Computed values

a single fluorine atom substituted into the platinum lattice 2.3 Å beneath the (111) face was studied in BEEF-vdW on rescaled rev-vdW-DF2 geometries (remark: the same calculation in rev-vdW-DF2 missed its lab check on pure metals), where its substitution energy (F taken from gaseous HF minus ½ H2, Pt returned to solid Pt) equals 2.76 eV and its segregation energy (from the like site 4.6 Å deep, negative if this site is favored) equals -0.14 eV.
free-standing 2H-WSe<sub>2</sub> monolayer with an adsorbed P atom was studied in HSE06 (remark: the same atoms are lower as another defect; such sites, shapes and spins missed their lab check), where its net spin moment (charge +1) equals 2 μB, its distance from the P atom to its nearest neighbour, Se (charge +1) equals 2.23 Å, its height of the P atom above the sheet's outer atomic plane (charge +1) equals 2.14 Å, its Bader charge of the P atom (charge +1) equals 0.34 e, its net spin moment (charge 0) equals 1 μB and its distance from the P atom to its nearest neighbour, Se (charge 0) equals 2.19 Å.
Within r2SCAN, an In atom (neighbours O at 2.08, 2.11, 2.17, 2.18, 2.33 and 2.51 Å; nearest metal Ga at 3.18 Å; 3.87 Å from the defect) at interstitial H (charge 0; as H on metal; nearest metals Zn at 1.7 Å, Zn at 1.8 Å, Ga at 2.9 Å, Zn at 3.4 Å and Zn at 3.5 Å) in amorphous InGaZnO4 (cooled at 3 K/ps) (remark: a learned potential made the glass; this method's Ga and In couplings were 30 to 70% too small in two measured radicals; the isotropic part lacks core polarization; this form is never the stable one in HSE06) is found to have an isotropic ¹¹⁵In hyperfine coupling of -92.2 MHz, a principal ¹¹⁵In hyperfine value (smallest in size) of -90.8 MHz, a principal ¹¹⁵In hyperfine value (middle in size) of -92.4 MHz and a principal ¹¹⁵In hyperfine value (largest in size) of -93.4 MHz.
the gas-phase dissociative electron attachment e⁻ + ZrMeF3 → ZrMeF2 + F⁻ was studied in CCSD(T)//ωB97X-D3(BJ) (remark: not checked against measurements), where its thermochemical threshold energy at 0 K equals 3.55 eV.
Within ωB97X-D3(BJ), gaseous Ir(CH2CHCH2)(CO)2 is found to have a dipole moment of 2.63 D.
The reaction HfCl4 → HfCl3* + Cl* at a full inhibitor layer of trimethoxy(propyl)silane (bound by Si(nPr)(OMe)3 → SiC6H15O3* + ½ H2; 1.9 per nm²) on bare Ru(0001) (1.57 nm² cell) was studied in rev-vdW-DF2//r2SCAN+rVV10 (remark: not checked against measurements; the inhibitors move aside, over an unknown barrier), where its reaction energy (from the separated reactants to the adsorbed products) equals -1.65 eV.
Within r2SCAN, an O atom (bonded to 3 Ga; 3.43 Å from the defect) at an O vacancy (charge +2; the missing O was bonded to 2 Ga; nearest metals Ga at 2.4 Å, Ga at 2.7 Å, Ga at 3.0 Å, Ga at 3.3 Å and Ga at 3.5 Å) in Ga<sub>2</sub>O<sub>3</sub> in the amorphous phase (remark: such values missed their lab check; a learned potential made the glass) is found to have a quadrupole coupling C_Q of ¹⁷O of 6.17 MHz and a field-gradient asymmetry η of 0.53.
Si2H6 adsorbed on Co/Si-terminated CoSi(100) was studied in detailed balance with unit sticking on optB88-vdW//rev-vdW-DF2 (remark: the same calculation in rev-vdW-DF2 missed its lab check on binding energies; some starts fell apart, so it may be short-lived), where its log10 of the desorption rate constant in s⁻¹ (200 °C) equals -4.4, its log10 of the desorption rate constant in s⁻¹ (300 °C) equals -0.7 and its log10 of the desorption rate constant in s⁻¹ (400 °C) equals 1.9.